{"compound": "SrTiO3 crystallized in a perovskite lattice", "system": "(111) film clamped to the lattice of BaSnO3, space group Cc, pseudocubic axes a ≤ b ≤ c", "method": "DFT-LDA", "remark": "not checked against measurements; omits the quantum motion that keeps real SrTiO3 non-polar", "mean polar displacement of Ti along a [Å]": 0.167, "mean polar displacement of Ti along b [Å]": 0.125, "mean polar displacement of Ti along c [Å]": 0.124}
{"compound": "Al on Ag(111) in pseudomorphic registry", "system": "3 monolayers", "method": "r²SCAN+rVV10", "work function [eV]": 4.04, "shortest distance from the first layer to substrate Ag [Å]": 2.74, "Bader charge per atom of the first layer [e]": 0.40, "magnitude of the top layer's Hirshfeld spin moment per atom [μB]": 0.00}
{"compound": "α-gallium mononitride", "system": "interstitial fluorine, charge +1, C1 symmetry, local vibrational mode: the 2nd highest of 2, in a phonon gap", "method": "r²SCAN", "remark": "its lab check passed, but had no case like this", "harmonic wavenumber [cm-1]": 422, "harmonic wavenumber (¹⁵N in place of ¹⁴N at an N 1.52 Å from the defect's F) [cm-1]": 416}
{"compound": "w-Ga0.75Sc0.25N with mutually compensating cation and nitrogen vacancies (2.08% and 2.08% of the respective sublattices)", "system": "stress-free, one quasi-random Ga35Sc12N47 cell", "method": "DFT-LDA", "remark": "not checked against measurements", "static permittivity perpendicular to c (at fixed strain)": 10.80, "static permittivity along c (at fixed strain)": 13.06}
{"compound": "methylated a-SiO2 slab modeling SiOCH, bearing 2.8 Si-CH3 groups and 1.4 OH groups per nm²", "system": "reaction O-H* + Ru(dmpd)2 → O-Ru(dmpd)* + Hdmpd (Ru(dmpd)2 = bis(2,4-dimethylpentadienyl)ruthenium) at a full inhibitor layer of acetic acid (bound by AcOH + OH* → C2H3O2* + H2O; 0.7 per nm²), 1.45 nm² cell, gas at 10 Pa", "method": "transition-state theory on r²SCAN+rVV10", "remark": "not checked against measurements; a higher saddle may lie on the way; from a constrained structure, not a true saddle; one patch of a glass that a learned potential made; the slab may have a lower form; the true top may be higher; with estimated vibrations", "log10 of the net rate per site in s⁻¹, ignoring competing reactions (150 °C)": -25.2, "log10 of the net rate per site in s⁻¹, ignoring competing reactions (250 °C)": -20.5, "log10 of the net rate per site in s⁻¹, ignoring competing reactions (350 °C)": -17.3}
{"compound": "4H-SiC", "space_group": "P63mc", "system": "Sb on Si's site, 4H polytype, hexagonal (h) Si site, charge +1, no free-carrier scattering, averaged over directions", "method": "r²SCAN + T-matrix and Boltzmann transport", "remark": "this method missed its lab check on dopants that give free carriers; the defect's scattering is probably a little low", "threshold defect concentration (lowering the lattice thermal conductivity at 300 K by 10%) [cm⁻³]": 1.6e+18, "threshold defect concentration (lowering the lattice thermal conductivity at 300 K by 50%) [cm⁻³]": 4.7e+19}
{"compound": "a 6-atom Cu cluster on graphene", "system": "lowest form found, unreacted with the surface", "method": "r²SCAN+rVV10", "remark": "this method missed its lab check", "binding energy per atom against isolated adatoms (positive if bound) [eV]": 1.67, "energy to detach one atom as an isolated adatom [eV]": 2.37, "energy per atom relative to the bulk metal [eV]": 1.84, "binding energy per atom against free atoms (positive if bound) [eV]": 2.30, "energy to split into adsorbed clusters of 4 and 2 atoms [eV]": 2.38, "energy to split into adsorbed clusters of 3 and 3 atoms [eV]": 2.62}
{"compound": "gas-phase dissociative ionization e⁻ + GeMe3I → GeMe2I + CH3⁺ + 2 e⁻", "method": "PBE0-D3(BJ)//ωB97X-D3(BJ)", "remark": "not checked against measurements", "thermochemical threshold energy at 0 K [eV]": 13.23}